Simulation summary

Formula, Symmetry, System, Functional, Remark, Electron affinity (EA) [eV]
Be2H3BO5, P1, "2D sheet, 1 layer", r2SCAN+D3(BJ), doubtful, 0.52
RbO4I, I41/a, "(001) surface plane, 6.5 Å film", r2SCAN, -, 4.47